Crystal & Symmetry & Case & Method & Volume [Å³ per atom] \\
\hline
La$_4$O$_3$ & I4/mmm & -1% biaxial strain in the (001) plane & r²SCAN & 20 \\
MgHgZn2TeSe3 & Cm & +3% biaxial strain in the (001) plane & r²SCAN & 27 \\